Simulation summary

When ScNi2Zn2 (#12) is calculated with DFT (r2SCAN), the DOS at E_F is 0.52 per eV per atom.
We ran DFT (r2SCAN) on Ca3La2Au4 (#14) and found that its DOS at the Fermi level (SOC included) is 0.73 per eV per atom.
When C6H5NO5S (#2) is calculated with r²SCAN+rVV10, the C 2p electron count per atom (filled states) is 2.6, the occupied C 2p band centre relative to the VBM is -5.00 eV, the H 1s electron count per atom (filled states) is 0.6, the occupied H 1s band centre relative to the VBM is -6.30 eV, the O 2p electron count per atom (filled states) is 4.8 and the occupied O 2p band centre relative to the VBM is -2.78 eV.
We ran r²SCAN + spin-orbit coupling on C13H12AgN3O3 (P-1) and found that its valence-band spin splitting Δ_v is 0.00 meV, its valence-band spin-splitting coefficient α is 0.00 eV Å, its CB spin splitting is 0.00 meV and its k-linear conduction-band spin-splitting coefficient is 0.00 eV Å.
We ran DFT (r2SCAN) on GdCuOTe (P4/nmm) and found that its Gd 5d electron count per atom (filled states) is 1.4, its occupied Gd 5d band centre relative to the VBM is -4.69 eV, its Gd 4f electron count per atom (filled states) is 7.1, its occupied Gd 4f band centre relative to the VBM is -5.28 eV, its Cu 3d electron count per atom (filled states) is 9.8 and its occupied Cu 3d band centre relative to the VBM is -2.53 eV.
We ran DFT (r2SCAN) on Ce3AsS5Cl2 (#9) and found that its average partial charge on cerium by Bader partitioning is 1.96 e, its average partial charge on arsenic by Bader partitioning is 0.81 e, its average partial charge on sulfur by Bader partitioning is -1.04 e and its average partial charge on chlorine by Bader partitioning is -0.75 e.
We ran DFT (r2SCAN) on BaCuF6 (#166) and found that its imaginary dielectric function ε_2 (interband only) at 0.5 eV is 1.8, its imaginary dielectric function ε_2 (interband only) at 0.75 eV is 0.00, its imaginary dielectric function ε_2 (interband only) at 1 eV is 0.02, its imaginary dielectric function ε_2 (interband only) at 1.25 eV is 0.77, its imaginary dielectric function ε_2 (interband only) at 1.5 eV is 3.8 and its imaginary dielectric function ε_2 (interband only) at 2 eV is 0.99.
We ran r²SCAN+rVV10 on Tl4OBr2 (P21/m) and found that its EFG V_zz (O) is -0.88 ×10²¹ V/m², its asymmetry parameter η of the O EFG tensor is 0.90, its magnitude of the O quadrupole coupling constant is 0.542 MHz and its position of the highest-frequency peak in the oxygen NQR spectrum is 0.146 MHz.
When KVO2(SO4)·H2O (#19) is calculated with DFT (r2SCAN), the average volume per atom is 12 A^3/atom.
We ran r²SCAN+rVV10 on La6Sb2As3Te (#12) and found that its bulk modulus B is 66 GPa.
When Li2YPuS4 (#10) is calculated with DFT (r2SCAN), the average QTAIM atomic volume of Li is 4.0 Å3, the average QTAIM atomic volume of Y is 14.3 Å3, the average QTAIM atomic volume of Pu is 19.9 Å3 and the average QTAIM atomic volume of S is 31.4 Å3.
When RbFeRu2O8 (#12) is calculated with r²SCAN+U, the Rb 4p electron count per atom (filled states) is 6.0, the occupied Rb 4p band centre relative to the VBM is -10.19 eV, the Fe 3d electron count per atom (filled states) is 5.7, the occupied Fe 3d band centre relative to the VBM is -6.57 eV, the Ru 4d electron count per atom (filled states) is 5.4 and the occupied Ru 4d band centre relative to the VBM is -6.01 eV.
When CsRb2VO4 (#31) is calculated with hybrid DFT (HSE06), the computed minimum direct band gap is 4.98 eV and the computed band-gap energy (incl. SOC) is 4.98 eV.
We ran DFT (r2SCAN) on Fe5Co (#12) and found that its elastic tensor component C11 is 268 GPa, its elastic tensor component C12 is 151 GPa, its elastic tensor component C13 is 123 GPa, its elastic tensor component C22 is 261 GPa, its elastic tensor component C23 is 148 GPa and its elastic tensor component C33 is 293 GPa.
We ran r²SCAN+rVV10 on Rb3YU2Te6 (C2/m) and found that its average QTAIM atomic volume of Rb is 29.9 Å3, its average QTAIM atomic volume of Y is 16.9 Å3, its average QTAIM atomic volume of U is 24.8 Å3 and its average QTAIM atomic volume of Te is 50.7 Å3.
We ran r²SCAN + spin-orbit coupling on RhTeCl (C2/m) and found that its valence-band spin splitting Δ_v is 0.00 meV, its valence-band spin-splitting coefficient α is 0.00 eV Å, its CB spin splitting is 0.00 meV and its k-linear conduction-band spin-splitting coefficient is 0.00 eV Å.